Calculated properties

formula; space group; case; method; remark; result
NiPt2Ge; Fmmm; structure optimized with r2SCAN, axes chosen so that c > b > a; PBEsol + Boltzmann transport with a constant mean free path; "the same calculation in r2SCAN missed its lab check; the mean Hall coefficient's sign depends on the scattering that is assumed"; "ordinary Hall effect (OHE) coefficient in a weak a-axis magnetic field at 295 K (negative for electrons) 5.92 ×10⁻¹⁰ m³/C; initial slope dρ_H/dB of the ordinary Hall resistivity for B ∥ b at 295 K (negative if electron-like) 1.20 ×10⁻¹⁰ m³/C; ordinary part of the weak-field Hall coefficient at 295 K for H//c (R_H < 0 if electron-like) -0.346 ×10⁻¹⁰ m³/C; direction-averaged ordinary low-field Hall coefficient R_H at 295 K (negative for electrons) 2.25 ×10⁻¹⁰ m³/C"
Rh2Si; Pnma; structure optimized with r2SCAN, axes chosen so that c > a > b; r2SCAN + spin-orbit coupling + Boltzmann transport with a constant relaxation time; the same calculation in r2SCAN missed its lab check on Hall coefficients for a constant mean free path; "ordinary Hall effect (OHE) coefficient in a weak a-axis magnetic field at 295 K (negative for electrons) 0.374 ×10⁻¹⁰ m³/C; initial slope dρ_H/dB of the ordinary Hall resistivity for B ∥ b at 295 K (negative if electron-like) -3.38 ×10⁻¹⁰ m³/C; ordinary part of the weak-field Hall coefficient at 295 K for H//c (R_H < 0 if electron-like) -2.82 ×10⁻¹⁰ m³/C; direction-averaged ordinary low-field Hall coefficient R_H at 295 K (negative for electrons) -1.94 ×10⁻¹⁰ m³/C"
Zr5CuSn3; P63/mcm; r2SCAN structure; PBEsol + Boltzmann transport with a constant mean free path; "the same calculation in r2SCAN missed its lab check; a component's sign depends on the scattering that is assumed; may not be converged; so anisotropic that a polycrystal's value can lie far from the mean"; "ordinary Hall effect (OHE) coefficient in a weak a-axis magnetic field at 295 K (negative for electrons) 0.444 ×10⁻¹⁰ m³/C; ordinary part of the weak-field Hall coefficient at 295 K for H//c (R_H < 0 if electron-like) 1.67 ×10⁻¹⁰ m³/C; direction-averaged ordinary low-field Hall coefficient R_H at 295 K (negative for electrons) 0.853 ×10⁻¹⁰ m³/C"
EuGe2-type CaSi2; P-3m1; DFT-r2SCAN optimised crystal structure; HSE06 + Boltzmann transport with a constant mean free path; "the same calculation in r2SCAN missed its lab check; the mean Hall coefficient's sign depends on the scattering that is assumed"; "ordinary Hall effect (OHE) coefficient in a weak a-axis magnetic field at 295 K (negative for electrons) -5.67 ×10⁻¹⁰ m³/C; ordinary part of the weak-field Hall coefficient at 295 K for H//c (R_H < 0 if electron-like) -16.3 ×10⁻¹⁰ m³/C; direction-averaged ordinary low-field Hall coefficient R_H at 295 K (negative for electrons) -9.21 ×10⁻¹⁰ m³/C"
CsCl-type InY; -; -; PBEsol + Boltzmann transport with electron-phonon scattering; the same calculation in r2SCAN missed its lab check on Hall coefficients for a constant mean free path; "ordinary low-field Hall coefficient R_H at 295 K (negative for electrons) -10.2 ×10⁻¹⁰ m³/C; lattice-scattering-limited Hall mobility at 295 K 37 cm²/Vs"
ReSi; P213; r2SCAN structure; r2SCAN + Boltzmann transport with a constant mean free path; "this method missed its lab check; the mean Hall coefficient's sign depends on the scattering that is assumed; the bands' parts of the mean Hall coefficient nearly cancel, so unequal scattering could change even its sign"; ordinary low-field Hall coefficient R_H at 295 K (negative for electrons) 0.297 ×10⁻¹⁰ m³/C
GaRhY; Pnma; structure optimized with r2SCAN, axes chosen so that c > a > b; LAK + Boltzmann transport with a constant mean free path; "the same calculation in r2SCAN missed its lab check; so anisotropic that a polycrystal's value can lie far from the mean"; "ordinary Hall effect (OHE) coefficient in a weak a-axis magnetic field at 295 K (negative for electrons) 5.11 ×10⁻¹⁰ m³/C; initial slope dρ_H/dB of the ordinary Hall resistivity for B ∥ b at 295 K (negative if electron-like) -11.3 ×10⁻¹⁰ m³/C; ordinary part of the weak-field Hall coefficient at 295 K for H//c (R_H < 0 if electron-like) 3.27 ×10⁻¹⁰ m³/C; direction-averaged ordinary low-field Hall coefficient R_H at 295 K (negative for electrons) -0.970 ×10⁻¹⁰ m³/C"
ordered Mg0.625Hg0.375; P6_3/mcm; DFT-r2SCAN optimised crystal structure; r2SCAN + Boltzmann transport with a constant relaxation time; this method missed its lab check on Hall coefficients for a constant mean free path; "ordinary Hall effect (OHE) coefficient in a weak a-axis magnetic field at 295 K (negative for electrons) 4.43 ×10⁻¹⁰ m³/C; ordinary part of the weak-field Hall coefficient at 295 K for H//c (R_H < 0 if electron-like) 4.72 ×10⁻¹⁰ m³/C; direction-averaged ordinary low-field Hall coefficient R_H at 295 K (negative for electrons) 4.53 ×10⁻¹⁰ m³/C"
Sr3Al2Ge2; Immm; r2SCAN structure, axes a < b < c; PBEsol + Boltzmann transport with a constant mean free path; "the same calculation in r2SCAN missed its lab check; so anisotropic that a polycrystal's value can lie far from the mean"; "ordinary Hall effect (OHE) coefficient in a weak a-axis magnetic field at 295 K (negative for electrons) -7.12 ×10⁻¹⁰ m³/C; initial slope dρ_H/dB of the ordinary Hall resistivity for B ∥ b at 295 K (negative if electron-like) -5.60 ×10⁻¹⁰ m³/C; ordinary part of the weak-field Hall coefficient at 295 K for H//c (R_H < 0 if electron-like) 3.67 ×10⁻¹⁰ m³/C; direction-averaged ordinary low-field Hall coefficient R_H at 295 K (negative for electrons) -3.02 ×10⁻¹⁰ m³/C"
GaPd2Sc; Fm-3m; DFT-r2SCAN optimised crystal structure; HSE06 + Boltzmann transport with a constant relaxation time; "the same calculation in r2SCAN missed its lab check on Hall coefficients for a constant mean free path; the lattice has imaginary phonons at 295 K in one or more functionals"; ordinary low-field Hall coefficient R_H at 295 K (negative for electrons) 0.363 ×10⁻¹⁰ m³/C
beta-AlLi; Fd-3m; DFT-r2SCAN optimised crystal structure; r2SCAN + Boltzmann transport with a constant mean free path; "this method missed its lab check; the mean Hall coefficient's sign depends on the scattering that is assumed; the bands' parts of the mean Hall coefficient nearly cancel, so unequal scattering could change even its sign"; ordinary low-field Hall coefficient R_H at 295 K (negative for electrons) -1.50 ×10⁻¹⁰ m³/C
Al3Zr5C; P6_3/mcm; DFT-r2SCAN optimised crystal structure; LAK + Boltzmann transport with a constant mean free path; "the same calculation in r2SCAN missed its lab check; so anisotropic that a polycrystal's value can lie far from the mean"; "ordinary Hall effect (OHE) coefficient in a weak a-axis magnetic field at 295 K (negative for electrons) -5.23 ×10⁻¹⁰ m³/C; ordinary part of the weak-field Hall coefficient at 295 K for H//c (R_H < 0 if electron-like) 15.1 ×10⁻¹⁰ m³/C; direction-averaged ordinary low-field Hall coefficient R_H at 295 K (negative for electrons) 1.56 ×10⁻¹⁰ m³/C"
NiNb4Si; P4/mcc; DFT-r2SCAN optimised crystal structure; HSE06 + Boltzmann transport with a constant mean free path; "the same calculation in r2SCAN missed its lab check; so anisotropic that a polycrystal's value can lie far from the mean"; "ordinary Hall effect (OHE) coefficient in a weak a-axis magnetic field at 295 K (negative for electrons) 3.89 ×10⁻¹⁰ m³/C; ordinary part of the weak-field Hall coefficient at 295 K for H//c (R_H < 0 if electron-like) 4.20 ×10⁻¹⁰ m³/C; direction-averaged ordinary low-field Hall coefficient R_H at 295 K (negative for electrons) 3.99 ×10⁻¹⁰ m³/C"
Sn4Rh; I4_1/acd; DFT-r2SCAN optimised crystal structure; r2SCAN + Boltzmann transport with a constant relaxation time; "this method missed its lab check on Hall coefficients for a constant mean free path; a component's sign depends on the scattering that is assumed"; "ordinary Hall effect (OHE) coefficient in a weak a-axis magnetic field at 295 K (negative for electrons) 5.89 ×10⁻¹⁰ m³/C; ordinary part of the weak-field Hall coefficient at 295 K for H//c (R_H < 0 if electron-like) 1.16 ×10⁻¹⁰ m³/C; direction-averaged ordinary low-field Hall coefficient R_H at 295 K (negative for electrons) 4.32 ×10⁻¹⁰ m³/C"
TiNiSi-type RuScSi; -; structure optimized with r2SCAN, axes chosen so that c > a > b; HSE06 + Boltzmann transport with a constant relaxation time; "the same calculation in r2SCAN missed its lab check on Hall coefficients for a constant mean free path; so anisotropic that a polycrystal's value can lie far from the mean"; "ordinary Hall effect (OHE) coefficient in a weak a-axis magnetic field at 295 K (negative for electrons) 0.464 ×10⁻¹⁰ m³/C; initial slope dρ_H/dB of the ordinary Hall resistivity for B ∥ b at 295 K (negative if electron-like) 4.32 ×10⁻¹⁰ m³/C; ordinary part of the weak-field Hall coefficient at 295 K for H//c (R_H < 0 if electron-like) 3.06 ×10⁻¹⁰ m³/C; direction-averaged ordinary low-field Hall coefficient R_H at 295 K (negative for electrons) 2.61 ×10⁻¹⁰ m³/C"
ZnRh; Pm-3m; DFT-r2SCAN optimised crystal structure; HSE06 + Boltzmann transport with a constant mean free path; the same calculation in r2SCAN missed its lab check; ordinary low-field Hall coefficient R_H at 295 K (negative for electrons) 1.35 ×10⁻¹⁰ m³/C
PbPdY; P-62m; DFT-r2SCAN optimised crystal structure; r2SCAN + spin-orbit coupling + Boltzmann transport with a constant relaxation time; "the same calculation in r2SCAN missed its lab check on Hall coefficients for a constant mean free path; so anisotropic that a polycrystal's value can lie far from the mean"; "ordinary Hall effect (OHE) coefficient in a weak a-axis magnetic field at 295 K (negative for electrons) -2.36 ×10⁻¹⁰ m³/C; ordinary part of the weak-field Hall coefficient at 295 K for H//c (R_H < 0 if electron-like) 15.8 ×10⁻¹⁰ m³/C; direction-averaged ordinary low-field Hall coefficient R_H at 295 K (negative for electrons) 3.69 ×10⁻¹⁰ m³/C"
PbMg2; Pnma; structure optimized with r2SCAN, axes chosen so that c > a > b; PBEsol + Boltzmann transport with a constant relaxation time; "the same calculation in r2SCAN missed its lab check on Hall coefficients for a constant mean free path; a component's sign depends on the scattering that is assumed"; "ordinary Hall effect (OHE) coefficient in a weak a-axis magnetic field at 295 K (negative for electrons) -4.22 ×10⁻¹⁰ m³/C; initial slope dρ_H/dB of the ordinary Hall resistivity for B ∥ b at 295 K (negative if electron-like) -14.0 ×10⁻¹⁰ m³/C; ordinary part of the weak-field Hall coefficient at 295 K for H//c (R_H < 0 if electron-like) -6.09 ×10⁻¹⁰ m³/C; direction-averaged ordinary low-field Hall coefficient R_H at 295 K (negative for electrons) -8.12 ×10⁻¹⁰ m³/C"
PtCaSb; Pnma; structure optimized with r2SCAN, axes chosen so that c > a > b; LAK + Boltzmann transport with a constant mean free path; "the same calculation in r2SCAN missed its lab check; a component's sign depends on the scattering that is assumed; so anisotropic that a polycrystal's value can lie far from the mean"; "ordinary Hall effect (OHE) coefficient in a weak a-axis magnetic field at 295 K (negative for electrons) 5.80 ×10⁻¹⁰ m³/C; initial slope dρ_H/dB of the ordinary Hall resistivity for B ∥ b at 295 K (negative if electron-like) -2.56 ×10⁻¹⁰ m³/C; ordinary part of the weak-field Hall coefficient at 295 K for H//c (R_H < 0 if electron-like) 3.58 ×10⁻¹⁰ m³/C; direction-averaged ordinary low-field Hall coefficient R_H at 295 K (negative for electrons) 2.27 ×10⁻¹⁰ m³/C"
Sn4Hf5; P6_3/mcm; DFT-r2SCAN optimised crystal structure; HSE06 + Boltzmann transport with a constant mean free path; "the same calculation in r2SCAN missed its lab check; so anisotropic that a polycrystal's value can lie far from the mean"; "ordinary Hall effect (OHE) coefficient in a weak a-axis magnetic field at 295 K (negative for electrons) 3.23 ×10⁻¹⁰ m³/C; ordinary part of the weak-field Hall coefficient at 295 K for H//c (R_H < 0 if electron-like) 3.14 ×10⁻¹⁰ m³/C; direction-averaged ordinary low-field Hall coefficient R_H at 295 K (negative for electrons) 3.20 ×10⁻¹⁰ m³/C"
rocksalt LaS; Fm-3m; DFT-r2SCAN optimised crystal structure; HSE06 + Boltzmann transport with a constant relaxation time; "the same calculation in r2SCAN missed its lab check on Hall coefficients for a constant mean free path; without dispersion, so weakly bound layers or chains may lie too far apart"; ordinary low-field Hall coefficient R_H at 295 K (negative for electrons) -2.82 ×10⁻¹⁰ m³/C
C14 Mg2Sr; P6_3/mmc; DFT-r2SCAN optimised crystal structure; HSE06 + Boltzmann transport with a constant mean free path; the same calculation in r2SCAN missed its lab check; "ordinary Hall effect (OHE) coefficient in a weak a-axis magnetic field at 295 K (negative for electrons) 11.1 ×10⁻¹⁰ m³/C; ordinary part of the weak-field Hall coefficient at 295 K for H//c (R_H < 0 if electron-like) 2.54 ×10⁻¹⁰ m³/C; direction-averaged ordinary low-field Hall coefficient R_H at 295 K (negative for electrons) 8.28 ×10⁻¹⁰ m³/C"
B1 YAs; -; DFT-r2SCAN optimised crystal structure; r2SCAN + Boltzmann transport with a constant relaxation time; "this method missed its lab check on Hall coefficients for a constant mean free path; the mean Hall coefficient's sign depends on the scattering that is assumed"; ordinary low-field Hall coefficient R_H at 295 K (negative for electrons) -11.9 ×10⁻¹⁰ m³/C
ScIr3B; Pm-3m; r2SCAN structure; HSE06 + Boltzmann transport with a constant relaxation time; the same calculation in r2SCAN missed its lab check on Hall coefficients for a constant mean free path; ordinary low-field Hall coefficient R_H at 295 K (negative for electrons) -1.01 ×10⁻¹⁰ m³/C
Cu3AsS4; P-43m; DFT-r2SCAN optimised crystal structure; PBEsol + Boltzmann transport with a constant relaxation time; "the same calculation in r2SCAN missed its lab check on Hall coefficients for a constant mean free path; the mean Hall coefficient's sign depends on the scattering that is assumed"; ordinary low-field Hall coefficient R_H at 295 K (negative for electrons) -1.68 ×10⁻¹⁰ m³/C
skutterudite RhP3; -; DFT-r2SCAN optimised crystal structure; PBEsol + Boltzmann transport with a constant relaxation time; "the same calculation in r2SCAN missed its lab check on Hall coefficients for a constant mean free path; its Fermi surface is small, so slight doping could change this greatly; the mean Hall coefficient's sign depends on the scattering that is assumed"; ordinary low-field Hall coefficient R_H at 295 K (negative for electrons) 200 ×10⁻¹⁰ m³/C
PdTeI; P4_2/mmc; DFT-r2SCAN optimised crystal structure; PBEsol + Boltzmann transport with a constant relaxation time; "the same calculation in r2SCAN missed its lab check on Hall coefficients for a constant mean free path; without dispersion, so weakly bound layers or chains may lie too far apart; so anisotropic that a polycrystal's value can lie far from the mean"; "ordinary Hall effect (OHE) coefficient in a weak a-axis magnetic field at 295 K (negative for electrons) -1.07 ×10⁻¹⁰ m³/C; ordinary part of the weak-field Hall coefficient at 295 K for H//c (R_H < 0 if electron-like) -80.6 ×10⁻¹⁰ m³/C; direction-averaged ordinary low-field Hall coefficient R_H at 295 K (negative for electrons) -27.6 ×10⁻¹⁰ m³/C"
CaRu2Ge2; I4/mmm; r2SCAN structure; LAK + Boltzmann transport with a constant mean free path; "the same calculation in r2SCAN missed its lab check; so anisotropic that a polycrystal's value can lie far from the mean"; "ordinary Hall effect (OHE) coefficient in a weak a-axis magnetic field at 295 K (negative for electrons) -13.2 ×10⁻¹⁰ m³/C; ordinary part of the weak-field Hall coefficient at 295 K for H//c (R_H < 0 if electron-like) 1.47 ×10⁻¹⁰ m³/C; direction-averaged ordinary low-field Hall coefficient R_H at 295 K (negative for electrons) -8.33 ×10⁻¹⁰ m³/C"
LuRuGe; Pnma; r2SCAN structure, axes b < a < c; r2SCAN + spin-orbit coupling + Boltzmann transport with a constant relaxation time; "the same calculation in r2SCAN missed its lab check on Hall coefficients for a constant mean free path; so anisotropic that a polycrystal's value can lie far from the mean"; "ordinary Hall effect (OHE) coefficient in a weak a-axis magnetic field at 295 K (negative for electrons) 2.00 ×10⁻¹⁰ m³/C; initial slope dρ_H/dB of the ordinary Hall resistivity for B ∥ b at 295 K (negative if electron-like) 4.58 ×10⁻¹⁰ m³/C; ordinary part of the weak-field Hall coefficient at 295 K for H//c (R_H < 0 if electron-like) 4.21 ×10⁻¹⁰ m³/C; direction-averaged ordinary low-field Hall coefficient R_H at 295 K (negative for electrons) 3.60 ×10⁻¹⁰ m³/C"
ZrAl3-type InPd3; -; -; r2SCAN + Boltzmann transport with electron-phonon scattering; this method missed its lab check on Hall coefficients for a constant mean free path; "ordinary Hall effect (OHE) coefficient in a weak a-axis magnetic field at 295 K (negative for electrons) 8.60 ×10⁻¹⁰ m³/C; ordinary part of the weak-field Hall coefficient at 295 K for H//c (R_H < 0 if electron-like) 0.747 ×10⁻¹⁰ m³/C; direction-averaged ordinary low-field Hall coefficient R_H at 295 K (negative for electrons) 5.99 ×10⁻¹⁰ m³/C; μ_Hall (295 K, e-ph scattering only, from direction-averaged quantities) 69 cm²/Vs"
InPd2Ca2; C2/c; relaxed using the r2SCAN functional, b the shortest axis and a the longest; LAK + Boltzmann transport with a constant mean free path; "the same calculation in r2SCAN missed its lab check; the mean Hall coefficient's sign depends on the scattering that is assumed"; direction-averaged ordinary low-field Hall coefficient R_H at 295 K (negative for electrons) 1.09 ×10⁻¹⁰ m³/C
Ta3Ca2Na2O10; I4/mmm; DFT-r2SCAN optimised crystal structure; HSE06 + Boltzmann transport with a constant mean free path; "the same calculation in r2SCAN missed its lab check; the mean Hall coefficient's sign depends on the scattering that is assumed; may not be converged; so anisotropic that a polycrystal's value can lie far from the mean; numerically unsure, as it hardly conducts in one direction"; "ordinary Hall effect (OHE) coefficient in a weak a-axis magnetic field at 295 K (negative for electrons) -38.2 ×10⁻¹⁰ m³/C; ordinary part of the weak-field Hall coefficient at 295 K for H//c (R_H < 0 if electron-like) -13.9 ×10⁻¹⁰ m³/C; direction-averaged ordinary low-field Hall coefficient R_H at 295 K (negative for electrons) -30.1 ×10⁻¹⁰ m³/C"